Simulation summary

crystal, symmetry, theory, E_form [eV/atom]
Ca2TiReO6, "P21/c, #14", r2SCAN, -2.89
BaB2S4, "Cc, #9", r2SCAN, -1.10
SiTe2, "P42/nmc, #137", r²SCAN+rVV10, -0.02
NpPt15Al4, "P4/mmm, #123", r2SCAN, -0.73
Sr2BC2N2(CN), "Cm, #8", HSE06, -0.26
MgZn3O4, "Pm-3m, #221", r²SCANh, -1.93
BeP2O6, "P43212, #96", PBE0, -2.42
CsGe2, "P63/mmc, #194", r2SCAN, -0.14
MgWSi2, "P4/mmm, #123", r2SCAN, 0.09
CaFeO2Br, P4mm, r²SCAN+rVV10, -2.14
Cs3BiF6, "Pm-3n, #223", r2SCAN, -2.77
Ca2FeO4, "P21/c, #14", r²SCAN+U, -2.52
CaRuSiH, "P4/nmm, #129", r2SCAN, -0.64
Nd3Mg, "Pm-3m, #221", PBE, -0.01
Tl2ThCl6, "P312, #149", r²SCAN+rVV10, -1.88
NaScIn2F6, "Fm-3m, #225", r2SCAN, -3.00